DFT results

| Compound | Space group | Case | Method | Remark | Result | lab value |
|---|---|---|---|---|---|---|
| Si6Ge5Sn | P3m1 | +2% uniaxial strain along [0001] | PW91 | - | D(E) averaged from about 0.4 eV below to about 0.4 eV above E_F 0.085 states/eV per atom | - |
| ordered WZrS2.5Se1.5 | #156 | constrained to the W2Mo2S5Se3 lattice | rev-vdW-DF2 | - | D(E) averaged from about 0.4 eV below to about 0.4 eV above E_F 0.301 states/eV per atom | - |
| Mn3PtN | P-4m2 | -2.4% biaxial strain in the (001) plane | DFT-PBEsol | - | D(E) averaged from about 0.4 eV below to about 0.4 eV above E_F 0.861 states/eV per atom; highest spin magnetic moment among all atomic sites 2.569 μ_B; E(ε) − E(0) 15.79 meV atom⁻¹; ⟨σ_∥⟩ (tension positive) -9.812 GPa | - |
| ordered TiS1.25Se0.75 | #156 | P3m1-type order, 15% pairs of dissimilar atoms | DFT (LDA) | - | D(E) averaged from about 0.4 eV below to about 0.4 eV above E_F 0.446 states/eV per atom | - |
| CoAgAl2 | #123 | ferromagnetic order | DFT-r2SCAN | - | D(E) averaged from about 0.4 eV below to about 0.4 eV above E_F 0.249 states/eV per atom; DOS spin polarization near E_F 12.49 %; highest spin magnetic moment among all atomic sites 0.777 μ_B | - |
| Hf5NbN6 | #164 | - | DFT-r2SCAN | - | D(E) averaged from about 0.4 eV below to about 0.4 eV above E_F 0.307 states/eV per atom | - |
| TiVO4 | P-421m | +1.5% biaxial strain in the (001) plane | DFT-PBE | - | D(E) averaged from about 0.4 eV below to about 0.4 eV above E_F 0.391 states/eV per atom; DOS spin polarization near E_F 92.73 %; highest spin magnetic moment among all atomic sites 0.937 μ_B; E(ε) − E(0) 5.138 meV atom⁻¹; ⟨σ_∥⟩ (tension positive) 5.151 GPa | - |
| PtNi6 | #12 | ISPIN = 1 | DFT-PBE | doubtful | D(E) averaged from about 0.4 eV below to about 0.4 eV above E_F 2.104 states/eV per atom | - |
| MnRu2NiAl4 | #65 | - | PW91 | - | D(E) averaged from about 0.4 eV below to about 0.4 eV above E_F 0.530 states/eV per atom; DOS spin polarization near E_F -41.92 %; highest spin magnetic moment among all atomic sites 1.949 μ_B | - |
| Al3B3N4As2 | #156 | constrained to the Al3B3N4P2 lattice | DFT (LDA) | - | D(E) averaged from about 0.4 eV below to about 0.4 eV above E_F 0.123 states/eV per atom | - |
| AuCu7In4 | #164 | - | AM05 | - | D(E) averaged from about 0.4 eV below to about 0.4 eV above E_F 0.225 states/eV per atom | - |
| inverse spinel Fe3O4 | - | - | PBE+U | - | D(E) averaged from about 0.4 eV below to about 0.4 eV above E_F 0.482 states/eV per atom; highest spin magnetic moment among all atomic sites 3.985 μ_B | ordered moment = 3.82 μB (for Fe, A site, polarized neutron diffraction) |
| PtNi7Si8 | #8 | - | DFT-PBE | - | D(E) averaged from about 0.4 eV below to about 0.4 eV above E_F 0.298 states/eV per atom | - |
| stage-1 RbC8 | - | at a pressure of 4 GPa | DFT-PBE | doubtful | D(E) averaged from about 0.4 eV below to about 0.4 eV above E_F 0.179 states/eV per atom | - |
| TaSiC2 | #156 | - | DFT-r2SCAN | - | D(E) averaged from about 0.4 eV below to about 0.4 eV above E_F 0.289 states/eV per atom | - |
| Hf3TiSe8 | Cmmm | - | WC | doubtful | D(E) averaged from about 0.4 eV below to about 0.4 eV above E_F 0.497 states/eV per atom | - |
| WMo2ReS8 | #25 | uniaxial [001] strain of -0.75% | GFN1-xTB (tight binding) | doubtful: the average over energy may be far from the value at the Fermi level itself, and can even change the other way | D(E) averaged from about 0.4 eV below to about 0.4 eV above E_F 0.234 states/eV per atom | - |
| ordered Ta0.375Nb0.625N | #156 | biaxially strained by -2.4% in the (0001) plane, cell otherwise fixed | DFT-PBEsol | - | D(E) averaged from about 0.4 eV below to about 0.4 eV above E_F 0.095 states/eV per atom; E(ε) − E(0) 35.11 meV atom⁻¹; ⟨σ_∥⟩ (tension positive) -22.85 GPa | - |
| NbW2MoSe8 | #156 | - | DFT-PBE | - | D(E) averaged from about 0.4 eV below to about 0.4 eV above E_F 0.218 states/eV per atom | - |
| TiMo2SnS8 | #12 | - | GFN1-xTB (tight binding) | doubtful: it relaxed to a cell whose proportions differ from the given one's by over 8% | D(E) averaged from about 0.4 eV below to about 0.4 eV above E_F 0.668 states/eV per atom | - |
| PbRe2O6 | R-3m | - | DFT-PBEsol | - | D(E) averaged from about 0.4 eV below to about 0.4 eV above E_F 0.410 states/eV per atom | - |
| Al3B5Sb8 | #44 | - | DFT (LDA) | - | D(E) averaged from about 0.4 eV below to about 0.4 eV above E_F 0.263 states/eV per atom | - |
| CuZn6O7 | #44 | - | DFT-PBE | doubtful | D(E) averaged from about 0.4 eV below to about 0.4 eV above E_F 0.235 states/eV per atom; DOS spin polarization near E_F -60.77 % | - |
| Ta5CrN6 | #162 | - | DFT (LDA) | - | D(E) averaged from about 0.4 eV below to about 0.4 eV above E_F 0.354 states/eV per atom | - |